Simulation summary

Crystal	Space group	Method	Heat of formation [eV per atom]
SnRu$_{2}$Mg$_{2}$Ge	P4mm, tetragonal	r²SCAN	-0.3
Mn$_{5}$SnP$_{6}$O$_{24}$	P1, triclinic	r2SCAN+U	-2.3
Zn$_{2}$Y$_{5}$Te$_{2}$	Cmcm, orthorhombic	r2SCAN+rVV10	-0.9
PtPdNi$_{4}$	F-43m, cubic	r²SCAN	0.0
Pd$_{9}$MoV$_{2}$	P4/mmm, tetragonal	r²SCAN	-0.2
Au$_{14}$AgPt	Amm2, orthorhombic	r²SCAN	0.0
InAu$_{5}$Y$_{4}$	P4/mmm, tetragonal	r²SCAN	-0.8
CuIrLa$_{2}$Ge$_{4}$	Amm2, orthorhombic	r²SCAN	-0.8
Sn$_{3}$Na$_{2}$I$_{8}$	C2/m, monoclinic	r2SCAN+rVV10	-0.8
Se2S	C2	r2SCAN+rVV10	0.0
Sr2Rh2Al	Immm	r²SCAN	-0.5
Cd2GeTe4	I-4	r2SCAN+rVV10	-0.3
Ti4ZnC2	Cmcm	r²SCAN	-0.7
IrNi$_{2}$Fe$_{5}$	I4/mmm, tetragonal	r²SCAN	-0.1
SnZn$_{5}$Sr$_{2}$	Cmcm, orthorhombic	r²SCAN	-0.3
IrRu$_{3}$Hf$_{4}$	I4/mmm, tetragonal	r²SCAN	-0.9